Simulation summary

When Al substituting for Si at the (211) twin boundary in C11b WSi2 (substituting for Si 2.0 Å from the boundary plane, one solute atom per 0.85 nm²) is calculated with DFT (r2SCAN) (remark: not checked against measurements), the segregation energy E_seg (zero: solute substituting in bulk WSi2, negative: bound) is 0.03 eV.

When W substituting for Si at the coincidence interface of tetragonal WSi2(110) with Ti-terminated TiN(111) (substituting on the most open Si site, one antisite atom per 0.71 nm², matched at 4:9 surface cells, rotated by 0.2°, TiN strained by 1.2% and 0.4%) is calculated with DFT (r2SCAN) (remark: not checked against measurements; an idealized interface, with no sites tried inside the TiN), the segregation energy E_seg (zero: solute substituting in bulk WSi2, negative: bound) is -2.41 eV.